Crystal & Symmetry & System & Method & Remark & Result \\
\hline
monoclinic HfO2 & P21/c & interstitial Ni, net spin 0 μB at charge 0 and 1 μB at charge -1 & DFT-HSE06 & one charge is never the lowest (negative U); the host also self-traps holes; such energies were too low in their lab check & E_em for hole capture at q = -1 (vertical, if radiative) 4.25 eV \\
β-Ga2O3 & No. 12 & rhenium-on-gallium substitution (Re_Ga), Ga site, CN = 6 (O), d_avg = 2.00 Å, M = 2 μB (q = +2), 3 μB (q = +1) & DFT-HSE06 & the host also self-traps holes; such energies were too low in their lab check & E_em for hole capture at q = +1 (vertical, if radiative) 0.82 eV; vertical photoionization energy for hole emission from charge state +2 2.80 eV \\
Hf1 O4 Zr1 & No. 7 & titanium-on-hafnium substitution (Ti_Hf), total magnetization (μB): 0 for q = 0, 1 for q = -1 & HISS & the host also self-traps holes; such values missed their lab check & E_em for hole capture at q = -1 (vertical, if radiative) 2.70 eV; vertical photoionization energy for hole emission from charge state 0 5.15 eV \\
wurtzite AlN & No. 186 & tungsten-on-aluminum substitution (W_Al), total magnetization (μB): 1 for q = +2, 2 for q = +1 & DD-r²SCAN & such values missed their lab check & vertical optical emission energy, conduction band to defect, charge +2 before capture 3.19 eV; Franck-Condon photoionization energy for electron release from charge +1 4.84 eV; E_em for hole capture at q = +1 (vertical, if radiative) 1.81 eV; vertical photoionization energy for hole emission from charge state +2 3.46 eV \\